crystal  symmetry  case  theory  result
Cu$_{4}$Mn$_{3}$FeIn$_{8}$O$_{20}$  P$\bar{6}$m2, no. 187  -  r2SCAN+U  heat of formation -1.70 eV per atom
Mo$_{2}$Be$_{17}$  R$\bar{3}$m, no. 166  -  DFT (r2SCAN)  net magnetization 0.00 μB/atom
CrMo$_{2}$O$_{6}$  P4$_{2}$/mnm, no. 136  -  hybrid DFT (HSE06)  calculated band gap 1.16 eV
In3AlBi4  P-43m  start: HSE06  G₀W₀@HSE06 with spin-orbit coupling  G₀W₀ margin of the topological class 1.51 eV; E$_{inv}$ (G0W0, negative for inverted bands) -1.51 eV; lasting inversion energy from one-shot GW -1.51 eV